Relaxed structures from a DFT study of these cases:
- the reaction Zr(OCH3)2* + F* + CH3OH(g) → Zr(OCH3)3* + HF(g) at a top Zr atom (originally bonded to 6 F) on amorphous ZrF4
- the reaction Zr(OCH3)3* + F* → Zr vacancy + ZrF(OCH3)3(g) at a top Zr atom (originally bonded to 6 F) on amorphous ZrF4
- the reaction Zr* + 4 F* → Zr vacancy + ZrF4(g) at a top Zr atom (originally bonded to 6 F) on amorphous ZrF4
- the reaction Zr* + 4 F* + 3 CH3OH(g) → Zr vacancy + ZrF(OCH3)3(g) + 3 HF(g) at a top Zr atom (originally bonded to 6 F) on amorphous ZrF4
- the reaction Zr(OCH3)2* + F* + Si(CH3)3(OCH3)(g) → Zr(OCH3)3* + SiF(CH3)3(g) at a top Zr atom (originally bonded to 6 F) on amorphous ZrF4
- the reaction Zr* + 4 F* + 3 Si(CH3)3(OCH3)(g) → Zr vacancy + ZrF(OCH3)3(g) + 3 SiF(CH3)3(g) at a top Zr atom (originally bonded to 6 F) on amorphous ZrF4
- a top Zr atom (originally bonded to 6 F) carrying 2 OCH3 (the surface has 2 F fewer) on amorphous ZrF4
- a top Zr atom (originally bonded to 6 F) carrying 3 OCH3 (the surface has 3 F fewer) on amorphous ZrF4

They can include metastable forms and reference structures, such as a clean host or a free molecule. Learned potentials proposed many of the starting structures, and made any amorphous part.

A slab (C3F81H9O3Zr21), relaxed in r2SCAN+rVV10 with the first 29 atoms held:
117
Lattice="11.8 0 0 0 11.8 0 0 0 32.5" pbc="T T F"
F 5.17 3.667 6
F 0.532 4.225 6.299
F 5.885 0.834 6.603
F 3.021 1.759 6.646
F 0.841 9.251 6.901
F 9.832 0.775 7.142
Zr 4.769 2.257 7.186
F 8.232 7.753 7.41
F 10.081 3.403 7.685
F 5.358 6.38 7.696
F 0.776 6.566 7.722
Zr 11.765 4.638 8.037
F 10.121 5.927 7.964
F 6.467 2.883 8.49
F 3.026 7.664 8.563
Zr 1.106 8.451 8.568
F 0.235 2.608 8.72
F 3.941 3.478 8.74
F 10.767 8.273 8.673
F 2.725 10.107 8.707
Zr 10.246 1.605 8.767
F 4.37 0.72 8.857
F 1.751 4.505 8.991
F 11.655 0.06 9.06
Zr 8.93 7.241 9.077
F 4.989 9.115 9.229
Zr 4.928 7.051 9.395
F 8.822 0.213 9.552
F 8.221 5.291 9.582
F 6.93 7.449 9.727
F 8.904 2.831 9.791
F 8.542 9.281 9.765
Zr 4.12 10.903 9.951
F 6.297 10.956 10.02
F 11.153 4.891 10.096
F 5.77 5.205 10.107
F 0.643 9.689 10.091
F 3.425 5.923 10.165
F 0.814 7.1 10.235
Zr 7.034 3.533 10.332
Zr 3.12 3.917 10.587
F 2.224 11.656 10.566
F 10.868 1.399 10.852
F 2.179 2.303 10.877
F 5.02 3.059 10.92
F 9.995 7.052 10.876
F 7.034 1.684 11.005
Zr 8.085 10.827 11.077
Zr 0.266 11.527 11.138
F 10.258 10.577 11.151
F 3.512 9.524 11.356
F 1.428 4.751 11.486
F 4.976 7.501 11.481
F 4.483 0.291 11.564
Zr 11.677 6.101 11.782
F 7.694 4.082 12.169
F 2.455 7.289 12.275
F 8.229 9.213 12.316
F 8.854 0.364 12.38
F 3.767 4.553 12.456
F 0.781 10.154 12.536
F 6.545 11.08 12.484
F 10.116 5.076 12.59
F 0.661 0.898 12.74
F 11.598 7.879 12.729
F 8.057 6.649 13.032
Zr 3.889 8.318 13.089
F 0.672 5.655 13.607
F 5.965 8.381 13.623
F 4.353 10.283 13.573
Zr 5.164 0.473 13.662
F 3.109 0.809 13.697
F 5.058 2.548 13.739
F 9.184 2.601 13.899
F 10.505 10.87 13.878
F 0.322 3.164 14.047
F 6.235 4.966 14.036
F 7.107 1.078 14.147
Zr 8.445 4.741 14.103
F 4.231 6.595 14.166
Zr 7.916 8.327 14.341
F 2.332 8.866 14.292
F 2.702 3.143 14.434
Zr 9.151 0.58 14.52
Zr 4.275 4.454 14.549
F 9.922 8.435 14.485
Zr 0.144 9.298 14.495
F 8.143 10.459 14.561
Zr 1.341 1.446 14.801
F 1.152 11.138 14.83
F 10.277 4.888 15.07
F 11.06 1.112 15.16
F 8.265 6.461 15.329
F 0.462 7.522 15.306
F 5.104 0.046 15.478
Zr 0.566 4.766 15.524
F 7.85 3.85 15.652
O 2.641 5.285 15.697
F 7.067 8.579 16.01
F 4.963 3.9 16.21
F 11.336 9.792 16.229
F 8.708 0.651 16.337
F 2.484 1 16.252
O 0.823 2.918 16.382
H 2.658 7.244 16.404
C 3.046 6.265 16.679
H 4.136 6.305 16.741
O 0.038 5.535 17.166
H 9.935 6.221 17.521
H 2.656 5.972 17.653
C 1.023 2.655 17.78
H 11.24 7.405 17.765
C 10.953 6.36 17.893
H 0.637 1.663 18.012
H 2.087 2.685 18.014
H 0.484 3.406 18.354
H 10.99 6.092 18.95

A slab (C3F81H9O3Zr21), relaxed in r2SCAN+rVV10 with the first 29 atoms held:
117
Lattice="11.8 0 0 0 11.8 0 0 0 32.5" pbc="T T F"
F 5.17 3.667 6
F 0.532 4.225 6.299
F 5.885 0.834 6.603
F 3.021 1.759 6.646
F 0.841 9.251 6.901
F 9.832 0.775 7.142
Zr 4.769 2.257 7.186
F 8.232 7.753 7.41
F 10.081 3.403 7.685
F 5.358 6.38 7.696
F 0.776 6.566 7.722
Zr 11.765 4.638 8.037
F 10.121 5.927 7.964
F 6.467 2.883 8.49
F 3.026 7.664 8.563
Zr 1.106 8.451 8.568
F 0.235 2.608 8.72
F 3.941 3.478 8.74
F 10.767 8.273 8.673
F 2.725 10.107 8.707
Zr 10.246 1.605 8.767
F 4.37 0.72 8.857
F 1.751 4.505 8.991
F 11.655 0.06 9.06
Zr 8.93 7.241 9.077
F 4.989 9.115 9.229
Zr 4.928 7.051 9.395
F 8.822 0.213 9.552
F 8.221 5.291 9.582
F 6.93 7.449 9.727
F 8.904 2.831 9.791
F 8.541 9.281 9.765
Zr 4.12 10.903 9.951
F 6.296 10.956 10.02
F 11.153 4.891 10.095
F 5.771 5.206 10.107
F 0.642 9.688 10.091
F 3.426 5.923 10.168
F 0.815 7.1 10.236
Zr 7.034 3.534 10.332
Zr 3.119 3.916 10.588
F 2.224 11.655 10.566
F 10.868 1.398 10.852
F 2.179 2.302 10.876
F 5.02 3.062 10.922
F 9.994 7.052 10.875
F 7.034 1.685 11.005
Zr 8.085 10.827 11.077
Zr 0.266 11.525 11.138
F 10.257 10.577 11.151
F 3.513 9.524 11.356
F 1.427 4.751 11.484
F 4.978 7.502 11.481
F 4.482 0.291 11.565
Zr 11.676 6.1 11.782
F 7.695 4.083 12.169
F 2.457 7.29 12.276
F 8.229 9.214 12.316
F 8.854 0.365 12.38
F 3.76 4.547 12.461
F 0.779 10.151 12.536
F 6.545 11.081 12.484
F 10.116 5.076 12.588
F 0.661 0.895 12.738
F 11.596 7.878 12.73
F 8.057 6.65 13.033
Zr 3.89 8.319 13.089
F 0.674 5.657 13.606
F 5.965 8.384 13.622
F 4.352 10.285 13.574
Zr 5.164 0.474 13.662
F 3.11 0.813 13.699
F 5.059 2.55 13.745
F 9.182 2.602 13.9
F 10.503 10.869 13.878
F 0.338 3.165 14.031
F 6.24 4.964 14.038
F 7.107 1.079 14.149
Zr 8.448 4.742 14.104
F 4.237 6.595 14.164
Zr 7.916 8.328 14.341
F 2.331 8.865 14.293
Zr 9.149 0.58 14.519
F 2.708 3.141 14.46
F 9.922 8.437 14.486
Zr 0.144 9.298 14.496
Zr 4.279 4.455 14.554
F 8.141 10.46 14.561
Zr 1.339 1.446 14.8
F 1.153 11.139 14.828
F 10.283 4.892 15.066
F 11.058 1.114 15.154
F 8.269 6.463 15.329
F 0.46 7.52 15.307
F 5.103 0.046 15.478
Zr 0.571 4.765 15.522
F 7.861 3.856 15.659
O 2.644 5.291 15.697
F 7.067 8.579 16.011
F 4.972 3.915 16.216
F 11.34 9.795 16.229
F 8.711 0.652 16.338
F 2.471 1.003 16.262
O 0.797 2.914 16.375
H 2.655 7.253 16.398
C 3.045 6.275 16.677
H 4.135 6.317 16.742
O 0.043 5.529 17.166
H 9.967 6.324 17.426
H 2.652 5.983 17.651
C 0.888 2.599 17.773
H 0.438 1.621 17.945
C 10.956 6.352 17.891
H 11.324 7.379 17.885
H 1.933 2.571 18.078
H 0.345 3.357 18.335
H 10.879 5.991 18.919

A slab (C3F81H9O3Zr21), relaxed in r2SCAN+rVV10 with the first 29 atoms held:
117
Lattice="11.8 0 0 0 11.8 0 0 0 32.5" pbc="T T F"
F 5.17 3.667 6
F 0.532 4.225 6.299
F 5.885 0.834 6.603
F 3.021 1.759 6.646
F 0.841 9.251 6.901
F 9.832 0.775 7.142
Zr 4.769 2.257 7.186
F 8.232 7.753 7.41
F 10.081 3.403 7.685
F 5.358 6.38 7.696
F 0.776 6.566 7.722
Zr 11.765 4.638 8.037
F 10.121 5.927 7.964
F 6.467 2.883 8.49
F 3.026 7.664 8.563
Zr 1.106 8.451 8.568
F 0.235 2.608 8.72
F 3.941 3.478 8.74
F 10.767 8.273 8.673
F 2.725 10.107 8.707
Zr 10.246 1.605 8.767
F 4.37 0.72 8.857
F 1.751 4.505 8.991
F 11.655 0.06 9.06
Zr 8.93 7.241 9.077
F 4.989 9.115 9.229
Zr 4.928 7.051 9.395
F 8.822 0.213 9.552
F 8.221 5.291 9.582
F 6.932 7.46 9.711
F 8.552 9.279 9.739
F 8.893 2.823 9.785
Zr 4.122 10.901 9.956
F 6.301 10.953 10.021
F 11.13 4.907 10.084
F 5.794 5.224 10.096
F 0.646 9.692 10.083
F 3.449 5.902 10.2
F 0.825 7.102 10.236
Zr 7.025 3.54 10.317
Zr 3.079 3.901 10.598
F 2.242 11.639 10.58
F 2.124 2.285 10.797
F 10.867 1.403 10.856
F 4.995 3.122 10.946
F 9.985 7.086 10.894
F 6.989 1.7 11.002
F 10.263 10.576 11.137
Zr 8.1 10.809 11.062
Zr 0.276 11.536 11.158
F 3.567 9.518 11.379
F 1.389 4.769 11.482
F 5.037 7.49 11.48
F 4.497 0.294 11.58
Zr 11.653 6.119 11.766
F 7.732 4.063 12.134
F 8.842 0.373 12.349
F 2.53 7.244 12.276
F 8.242 9.184 12.29
F 0.807 10.15 12.52
F 6.573 11.062 12.48
F 3.589 4.38 12.574
F 10.091 5.073 12.57
F 0.709 0.902 12.738
F 11.677 7.903 12.718
F 8.035 6.621 13.007
Zr 3.952 8.279 13.097
F 0.53 5.703 13.62
F 4.434 10.273 13.601
Zr 5.208 0.451 13.662
F 3.141 0.837 13.717
F 5.182 2.547 13.718
F 6.01 8.348 13.662
F 9.175 2.578 13.838
F 10.541 10.9 13.792
F 6.265 4.913 13.94
F 0.929 3.261 13.988
Zr 8.449 4.694 14.06
F 7.147 0.996 14.206
F 4.266 6.538 14.163
F 2.393 8.897 14.215
Zr 7.982 8.293 14.318
F 9.991 8.37 14.401
Zr 9.218 0.552 14.478
Zr 0.197 9.274 14.502
F 8.215 10.416 14.541
Zr 4.362 4.392 14.586
F 1.176 11.113 14.811
Zr 1.442 1.446 14.88
F 11.13 1.225 15.006
F 10.309 4.689 15.039
F 3.168 2.848 15.125
F 8.401 6.402 15.282
F 2.56 5.232 15.38
F 5.046 0.129 15.498
O 0.608 7.518 15.497
F 7.822 3.804 15.604
Zr 0.516 4.876 15.559
F 7.202 8.52 16.02
F 11.163 9.874 16.119
F 8.877 0.62 16.321
F 5.059 4.535 16.321
O 0.733 2.989 16.357
F 2.209 0.832 16.502
C 1.39 7.944 16.617
H 1.668 9.01 16.551
H 2.325 7.381 16.663
O 11.694 5.47 17.244
H 10.409 7.055 17.532
H 0.828 7.827 17.544
H 11.579 1.659 17.621
C 0.415 2.544 17.687
H 9.761 5.449 17.936
C 10.651 6.082 17.97
H 1.334 2.29 18.212
H 11.684 3.336 18.21
H 10.959 6.217 19.009

A slab (C3F81H9O3Zr21), relaxed in r2SCAN+rVV10 with the first 29 atoms held:
117
Lattice="11.8 0 0 0 11.8 0 0 0 32.5" pbc="T T F"
F 5.17 3.667 6
F 0.532 4.225 6.299
F 5.885 0.834 6.603
F 3.021 1.759 6.646
F 0.841 9.251 6.901
F 9.832 0.775 7.142
Zr 4.769 2.257 7.186
F 8.232 7.753 7.41
F 10.081 3.403 7.685
F 5.358 6.38 7.696
F 0.776 6.566 7.722
Zr 11.765 4.638 8.037
F 10.121 5.927 7.964
F 6.467 2.883 8.49
F 3.026 7.664 8.563
Zr 1.106 8.451 8.568
F 0.235 2.608 8.72
F 3.941 3.478 8.74
F 10.767 8.273 8.673
F 2.725 10.107 8.707
Zr 10.246 1.605 8.767
F 4.37 0.72 8.857
F 1.751 4.505 8.991
F 11.655 0.06 9.06
Zr 8.93 7.241 9.077
F 4.989 9.115 9.229
Zr 4.928 7.051 9.395
F 8.822 0.213 9.552
F 8.221 5.291 9.582
F 6.931 7.451 9.728
F 8.9 2.828 9.782
F 8.55 9.273 9.769
Zr 4.123 10.904 9.949
F 6.301 10.96 10.012
F 11.137 4.877 10.116
F 5.774 5.21 10.115
F 0.647 9.683 10.096
F 3.426 5.917 10.155
F 0.804 7.093 10.223
Zr 7.036 3.535 10.339
Zr 3.12 3.909 10.581
F 2.221 11.656 10.566
F 10.867 1.397 10.851
F 2.176 2.297 10.875
F 5.024 3.059 10.916
F 9.987 7.009 10.887
F 7.042 1.693 11.026
F 10.263 10.572 11.149
Zr 8.085 10.822 11.078
Zr 0.268 11.526 11.144
F 3.511 9.542 11.357
F 1.421 4.746 11.463
F 4.958 7.509 11.477
F 4.482 0.291 11.563
Zr 11.692 6.107 11.774
F 7.776 4.103 12.145
F 2.422 7.333 12.236
F 8.239 9.217 12.323
F 8.865 0.34 12.383
F 3.752 4.56 12.432
F 0.761 10.15 12.547
F 6.537 11.064 12.475
F 0.65 0.909 12.745
F 11.571 7.872 12.734
F 10.199 5.102 12.79
F 8.126 6.671 13.042
Zr 3.869 8.326 13.083
F 0.763 5.666 13.571
F 5.961 8.382 13.608
F 4.336 10.274 13.594
Zr 5.164 0.473 13.663
F 3.107 0.786 13.709
F 5.07 2.54 13.704
F 9.258 2.552 13.86
F 6.183 5.038 13.929
F 10.507 10.843 13.933
F 7.117 1.06 14.13
F 0.326 3.222 14.051
Zr 8.451 4.754 14.113
F 4.198 6.615 14.125
F 2.293 8.831 14.314
F 2.72 3.113 14.387
Zr 7.897 8.341 14.352
Zr 9.16 0.591 14.518
Zr 4.278 4.454 14.519
F 9.903 8.419 14.539
Zr 0.144 9.271 14.521
F 8.134 10.46 14.57
Zr 1.34 1.472 14.803
F 1.139 11.143 14.829
F 11.076 1.132 15.175
F 8.109 6.425 15.343
F 0.393 7.408 15.277
F 7.603 3.642 15.384
F 5.108 0.061 15.483
Zr 0.511 4.848 15.476
O 10.139 4.751 15.484
O 2.649 5.278 15.633
F 7.049 8.599 16.019
F 4.965 3.893 16.18
F 8.713 0.723 16.335
F 2.455 1.02 16.266
F 11.419 9.726 16.275
O 0.838 3.012 16.366
H 2.586 7.155 16.532
C 3.104 6.204 16.644
H 4.182 6.37 16.551
C 9.681 4.416 16.84
H 9.472 3.349 16.887
H 8.782 4.983 17.066
F 0.48 5.58 17.242
H 10.447 4.688 17.558
H 2.903 5.785 17.628
C 1.173 2.81 17.75
H 2.252 2.882 17.884
H 0.844 1.817 18.053
H 0.671 3.567 18.351
